formula  space group  system  theory  remark  result
amorphous indium gallium oxide with an atomic In:Ga ratio of 3:1  -  12 O atoms (those within 4 Å of the defect) at an O vacancy holding one H (charge -1; as H on metal; the missing O was bonded to 1 In and 2 Ga; nearest metals Ga at 1.7 Å, Ga at 1.9 Å, In at 2.0 Å, In at 3.2 Å and Ga at 3.2 Å)  r²SCAN  not checked against measurements; a learned potential made the glass; it may ionize in a larger cell; metals trap two of the electrons, and in HSE06 such forms are almost never as stable as charge +1; without the cell's charged background, about 0.2 eV higher per unit of positive charge  average initial-state O 1s core-level binding energy shift relative to the same atoms in the defect-free structure -0.13 eV
4H-SiC  P63mc  S on C's site, 4H polytype, hexagonal (h) C site, charge +2, no free-carrier scattering, averaged over directions  HSE06 (partly with r2SCAN force constants) + T-matrix and Boltzmann transport  the same calculation in r2SCAN missed its lab check on dopants that give free carriers; the defect's scattering is probably a little low  defect concentration n<sub>d</sub> that lowers κ<sub>L</sub> by 10% at 300 K 1.1e+19 per cm³; defect concentration n<sub>d</sub> that lowers κ<sub>L</sub> by 50% at 300 K 2.6e+20 per cm³
the gas-phase dissociative ionization e⁻ + AsHBr → AsH + Br⁺ + 2 e⁻  -  -  CCSD(T)//ωB97X-D3(BJ)  not checked against measurements  thermochemical onset at 0 K 14.17 eV
perovskite SrTiO<sub>3</sub> with 1 La and 1 Li both substituting for Sr per 8 formula units  -  lowest arrangement found, stress-free, space group Amm2, pseudocubic axes a ≤ b ≤ c  r2SCAN+rVV10  not checked against measurements  unit cell parameter a 3.856 angstrom; unit cell parameter b 3.910 angstrom; c 3.910 angstrom; cell volume divided by the number of formula units 58.94 Å3; mean angle subtended at a shared anion by adjacent octahedral cations 166.9 °; maximum deviation of the cell angles from 90° 0.6 °
the gas-phase reaction Ir(EtCp)(C2H4)2 → Ir(EtCp)(C2H4) + C2H4  -  -  a collision-limit estimate on ωB97M-V//PBE0-D3(BJ)  not checked against measurements  log10 of an upper bound on the high-pressure rate constant in s⁻¹ at 200 °C -3.0; log10 of an upper bound on the high-pressure rate constant in s⁻¹ at 300 °C 0.8; log10 of an upper bound on the high-pressure rate constant in s⁻¹ at 400 °C 3.4
Ag_3 on low-temperature (α) cristobalite SiO<sub>2</sub>(101), 4.9 F·nm⁻²  -  unreacted adsorbed state  r2SCAN+rVV10  this method missed its lab check  energy of the heaped or upright form less the flat-lying form 0.03 eV
amorphous Al2O3 between W(110) electrodes  -  Al atom (bonded to 5 O at 1.79 to 1.99 Å; 3.9 Å into the amorphous Al2O3 from the electrode's outer plane) in a stack  LAK ΔSCF on r2SCAN geometries  atoms' shifts narrowly missed their lab check; one small model of the interface; the stack has a lower, rebuilt form; the oxide's binding energies are probably too high  binding energy of the aluminum 2p core level from the Fermi energy, calibrated using one experimental line 75.19 eV
the reaction CH3* → CH2* + H* on Mo(110) precovered with 7.1 CH3 per nm²  -  1.12 nm² cell  harmonic transition-state theory on rev-vdW-DF2  this method missed its lab check on clean surfaces' barriers; the layer rearranges into a higher form than its reference, and a lower one may exist  log10(k<sub>rev</sub>/s⁻¹) at 300 °C, per site at unit coverages 4.8